- TiTaMo4 (space group Cmmm), neutral Mo monovacancy (site 2 of 2), supercell size: 36 atoms, reference: pure elements: PET-OMAD-S (machine-learned potential) ΔEf 3.49 eV
- Rb2CdCl2Br2 (space group I4/mmm), neutral Cu interstitial, 35-atom cell, from the pure elements: r2SCAN ΔEf 2.37 eV
- YC (space group C2/m), neutral Y vacancy (5-fold site), 24-atom cell, C-rich: optB88-vdW (remark: doubtful: it includes the strain energy of another functional's geometry) ΔEf 2.90 eV
- Sc3Ge4 (space group Cmcm), neutral Ge self-interstitial, 42-atom supercell, Ge-rich conditions: HSE06 (remark: doubtful: it includes the strain energy of another functional's geometry) ΔEf 1.99 eV